Calculated properties

## rhombohedral Sr$_2$TeI$_2$ (space group R$\bar{3}$m, rhombohedral)
DFT (LDA) results
formation energy: -2.09 eV/atom

## tetragonal Sc$_2$Bi$_2$TeSe (space group P4mm, tetragonal), +2% equibiaxial strain in (100)
HSE03 results
cell volume per atom: 26.5 Å³ per atom

## tetragonal LaY$_3$Ag$_2$ (space group P4/mmm, tetragonal), ε_[110] = +1.2%, uniaxial
DFT (r2SCAN) results
cell volume per atom: 27.9 Å³ per atom

## Na2ZnSiS4 (space group Pc)
PET-MAD-S 1.6 (machine-learned potential) results
G$_{VRH}$: 12.57 GPa
VRH Young's modulus: 33.15 GPa
Poisson's ratio (Voigt–Reuss–Hill average): 0.318
polycrystalline longitudinal sound velocity: 4.347 km/s
isotropic aggregate V$_S$: 2.245 km/s
θ$_D$^el: 266.0 K

## monoclinic Fe$_2$Co$_7$Pt$_3$ (space group Cm, monoclinic), (001) biaxial strain, ε$_∥$ = -3%, ε$_⊥$ = 0
HSE12s results
remark: doubtful: the run may have ended in a false, metastable or unconverged electronic or spin state
net spin moment: 1.78 μB per atom

## cubic V$_6$MoFe (space group Pm$\bar{3}$, cubic)
MACE-MPA-0 (machine-learned potential) results
remark: without LO-TO splitting
highest-frequency Γ mode without LO–TO splitting: 255 cm^-1

## monoclinic C$_{16}$H$_{10}$HgN$_4$S$_4$ (space group C2, monoclinic), at 3 GPa
DFT (LDA) results
computed energy band gap: 2.11 eV

## triclinic Li$_4$Ga$_2$Al$_2$Se$_3$S$_5$ (space group P1, triclinic)
ωB97X results
computed direct band gap: 8.819 eV

## trigonal TlMgBiI$_6$ (space group P312, trigonal)
MACE-MPA-0 (machine-learned potential) results
B$_0$: 11 GPa

## tetragonal RuAl$_2$ (space group I4/mmm, tetragonal), -1.5% equibiaxial strain in (100)
PET-OMat-S (machine-learned potential) results
energy relative to the unstrained structure: 5.647 meV atom⁻¹
average in-plane stress (tensile positive): -4.394 GPa

## hexagonal LuNiPb (space group P6$_3$mc, hexagonal)
DFT-PBEsol results
density of states within about 0.2 eV of the Fermi energy: 0.699 states/eV per atom

## rhombohedral BiVF$_6$ (space group R$\bar{3}$, rhombohedral)
DFT (r2SCAN) results
remark: doubtful: it relaxed to a cell whose proportions differ from the given one's by over 8%
formation energy: -2.90 eV/atom